Calculated properties

formula, system, method, remark, result
gas-phase reaction TiF4(C2H4) → TiF4 + C2H4, -, ωB97M(2)//PBE0-D3(BJ), not checked against measurements; a ligand is only loosely held, BDE at 298 K 13.3 kJ mol⁻¹
"O_Sc in Al3Sc(111) (Al/Sc-terminated, site depth 4.9 Å)", O moves off-site on relaxation, rev-vdW-DF2, this method missed its lab check on pure metals, E_f(O_Sc) referenced to H2O(g) − H2(g) and solid Sc 1.68 eV
dangling bond of N3≡Ga• type near the Al0.25Ga0.75N(0001)/Al2O3 interface, "0.9 Å into the Al0.25Ga0.75N from interface 1, the Ga face, (0001), of Al0.25Ga0.75N against Al2O3, total charge 0, reaction: Ga-H + HF → Ga-F + H2", HSE06 + transition-state theory with a kT/h prefactor, one path at one site in one model; an end point may not be fully relaxed; the products have a lower arrangement; not checked against measurements, "log10 of the backward rate constant in s⁻¹, including ZPE correction, at 125 °C 2.1; log10 of the backward rate constant in s⁻¹, including ZPE correction, at 400 °C 6.8"
bare Mo(110), "reaction [C6H17N2Si]* + Mo(cht)(CO)3 → [C6H17N2Si]Mo(cht)(CO)2* + CO (Mo(cht)(CO)3 = tricarbonyl(cycloheptatriene)molybdenum) at a full inhibitor layer of bis(dimethylamino)dimethylsilane (bound by SiMe2(NMe2)2 → SiC6H17N2* + ½ H2; 2.0 per nm²), 1.54 nm² cell", r²SCAN+rVV10, not checked against measurements; an unconfirmed saddle, energy of the transition state with respect to the separated reactants 1.10 eV; reaction barrier from the adsorbed state 1.83 eV
the reaction Ru(EtCp)(dmpd)* → Ru(cyclo[C(CHCH3)CHCHCHCH])(dmpd)* + H* on Ru(0001), "dmpd: 2,4-dimethylpentadienyl", r²SCAN+rVV10//rev-vdW-DF2, "the same calculation in rev-vdW-DF2 missed its lab check; an adsorbed state has a lower form, perhaps behind a barrier", reaction barrier measured from the adsorbed reactant 0.33 eV
"methylated amorphous SiO2 (a model of SiOCH), with 2.8 Si-CH3 and 1.4 OH per nm²", "H2 adsorbed on a full inhibitor layer of butyl(dimethylamino)dimethylsilane (bound by SiMe2(nBu)(NMe2) + H* → SiC6H15* + C2H7N; 0.7 per nm²), 1.45 nm² cell", r²SCAN+rVV10, one patch of a glass that a learned potential made; the slab may have a lower form, closest H···H contact between the adsorbed molecule and the surface 2.97 angstrom; sum of the Bader net atomic charges over the adsorbed molecule 0.00 e
gas-phase reaction GaMe2(iBu) → GaMe2 + iBu, -, CCSD(T)//PBE0-D3(BJ), not checked against measurements, BDE at 298 K 308.5 kJ mol⁻¹
amorphous Ga-Zn oxide (Ga:Zn = 2:1), "Ga atom (neighbours O at 1.79, 1.82, 1.86 and 1.88 Å; nearest metal Ga at 3.10 Å; 4.55 Å from the defect) at an O vacancy (charge +1; the missing O was bonded to 2 Ga and 2 Zn; nearest metals Ga at 1.8 Å, Zn at 2.1 Å, Ga at 2.4 Å, Zn at 2.5 Å and Ga at 3.4 Å)", r2SCAN, a learned potential made the glass; this form is never the stable one in HSE06, s-orbital spin population in the atom's PAW sphere 0.003 electrons; p contribution to the atom's net spin in its projector augmented-wave (PAW) sphere 0.003 electrons; d spin density integrated over the atom's PAW sphere 0.001 electrons